First-principles data

Crystal; Symmetry; Case; Functional; Remark; Electric quadrupole interaction constant eQV_zz/h of O-17 [MHz]; Voronoi spin population of the atom [electrons]
theta-Al2O3; C2/m; vacancy of Al next to interstitial H, charge 0, spin 1, on the Al site with 4 O at a mean 1.77 Å, about C1 symmetry, nucleus: O with 3 Al at 1.80 to 1.94 Å, 3.05 Å from the atom with the most spin; r2SCAN on HSE06 geometries; -; -6.39; 0.476
hafnium oxide; Pca21; O self-interstitial adjacent to substitutional Zr on the Hf site, charge -1, spin 1/2, about C1 symmetry, nucleus: O with 1 O at 2.00 Å, 2 Hf at 2.06 to 2.07 Å and 1 Zr at 2.32 Å, part of the defect, 2.0 Å from the atom with the most spin; r2SCAN on HSE06 geometries; "this charge is never the stable one; the electron may be partly the host's own"; -6.15; 0.365